When ML MoS<sub>2</sub> supported on Ti(10-10) is calculated with r2SCAN+rVV10 (remark: the sheet didn't stay whole), the work of adhesion W<sub>adh</sub> for rigid separation is 5.335 J m-2, the interfacial separation d<sub>int</sub> is 1.437 angstrom, the contact work function is 3.801 eV and the E<sub>vac</sub>(with sheet) − E<sub>vac</sub>(without sheet) is 1.414 eV.
When MgPd on c-BN(001) is calculated with r2SCAN with HSE06 band edges (remark: this method failed its lab check), the n-type Schottky barrier is 3.18 eV and the p-type Schottky barrier is 2.61 eV.
We ran r2SCAN+rVV10 on the ZnPtF<sub>6</sub>(01-12) (R-3)/HfO<sub>2</sub>(010) (Pbca) interface and found that its ideal work of separation (W<sub>sep</sub>) is 1.56 J m-2, its d<sub>min</sub> (film–substrate) is 1.93 angstrom and its interface dipole potential step ΔV is 1.25 eV.
When the V<sub>8</sub>N(110) (P4<sub>2</sub>/mnm)/NiAl(110) (Pm-3m) interface is calculated with r2SCAN+rVV10, the ideal work of separation (W<sub>sep</sub>) is 3.63 J m-2, the d<sub>min</sub> (film–substrate) is 2.30 angstrom and the work function difference (V<sub>8</sub>N minus NiAl) is -0.89 eV.
When the VH<sub>2</sub>(111) (Fm-3m)/InSe(0001) (R3m) interface is calculated with r2SCAN+rVV10 (remark: this method failed a lab check: work of separation), the ideal work of separation (W<sub>sep</sub>) is 0.33 J m-2.
We ran r2SCAN with HSE06 band edges on ScGe in contact with diamond(001) (remark: this method failed its lab check) and found that its n-type Schottky barrier is 3.86 eV and its p-type Schottky barrier is 1.43 eV.
When YTaO<sub>4</sub>(010) (P2/c) deposited on LuTaO<sub>4</sub>(010) (P2/c) is calculated with r2SCAN+rVV10 with HSE06 band edges, the valence band offset of YTaO<sub>4</sub> with respect to LuTaO<sub>4</sub> is -0.07 eV and the conduction band offset of YTaO<sub>4</sub> with respect to LuTaO<sub>4</sub> is -0.14 eV.
We ran r2SCAN with HSE06 band edges on YAs in contact with 3C-SiC(001) (remark: this method failed its lab check) and found that its n-type Schottky barrier is 0.99 eV and its p-type Schottky barrier is 1.24 eV.
When Au(001) on Li2O(110) (antifluorite structure) is calculated with r2SCAN+rVV10 (remark: this method failed a lab check: a work of adhesion's change between two substrates), the separation work is 0.93 J m-2, the work of adhesion W<sub>ad</sub> (at most 2γ_metal) is 0.93 J m-2 and the Young's contact angle is 109 degrees.
When the Si-on-Si<sub>0.75</sub>Ge<sub>0.25</sub>(001) heterojunction with Zn incorporated on an interfacial Ge or Si lattice site (incorporated dose: 1.66x10^14 at/cm2) is calculated with r2SCAN (remark: the alloy is an ordered stand-in), the energy on the Si site in the first atomic layer of Si<sub>0.75</sub>Ge<sub>0.25</sub> relative to the main interface site is 0.08 eV and the substitutional impurity energy in the bulk of the silicon, referenced to the principal interfacial site is 0.24 eV.
We ran r2SCAN+rVV10 on NiAl(110) on Ca-ended CaSnO3(010) (orthorhombic perovskite structure) and found that its equilibrium interface separation d<sub>eq</sub> is 2.51 angstrom.
When Dy<sub>2</sub>O<sub>3</sub>(110) (Ia-3) deposited on Rb<sub>2</sub>PtC<sub>2</sub>(10-10) (P-3m1) is calculated with r2SCAN+rVV10 with HSE06 band edges (remark: 4f levels left out), the valence band offset of Dy<sub>2</sub>O<sub>3</sub> with respect to Rb<sub>2</sub>PtC<sub>2</sub> is -2.13 eV and the conduction band offset of Dy<sub>2</sub>O<sub>3</sub> with respect to Rb<sub>2</sub>PtC<sub>2</sub> is 1.88 eV.